Simulation summary

Crystal  Space group  Case  Theory  Remark  Result
orthorhombic OS2Sr  Aea2  -  MS1  doubtful: the cell and its end members may not have kept one structure  alloy formation enthalpy from the Aea2 parent compounds SrS3 and SrO3 51.80 meV/atom
MgLaAgSi2  I-4m2  -  HSE06  -  electronic DOS in a window of about ±0.2 eV centered on the Fermi energy 0.356 states/eV per atom
GaScY  -  (100)-oriented film, about 8 Å thick (on the ordered crystal's own axes), with Al for the outermost Ga  PBEsol  -  E_vac − EF 4.1 eV
tetragonal La2P2Pd5  P4/mmm  Se atom occupying a P lattice site (SeP), 1 in 8  HSE06  doubtful: this method may have relaxed the cell to another structure than the given one  electronic DOS in a window of about ±0.4 eV centered on the Fermi energy 0.188 states/eV per atom
monoclinic SSe3SnTi  Cm  2D sheet, 1 layer  HSE06+D3(BJ)  -  calculated Eg 0.0 eV
monoclinic Pd7SeTe8  Cm  far pair  PBEsol  doubtful: the cell, or its vacuum, may be too small for this result  pair interaction energy (negative = attractive) 0.119 eV
tetragonal Co3FePt4  I4/mmm  Ir atom occupying a Co lattice site (IrCo) (next to 4 Co and 8 Pt), 1 in 12  PBEsol  -  lattice parameter along the a axis 5.335 Å; cell parameter along the c axis 7.414 Å; avg. dopant–NN distance (12 neighbors) 2.676 Å; volume change per atom 0.765 %
monoclinic In2MnS2Se2  C2  -  LC-ωPBE  -  calculated largest gap near EF 6.634 eV; calculated energy gap between occupied and unoccupied states 6.634 eV; largest local magnetic moment (spin contribution) 4.469 μB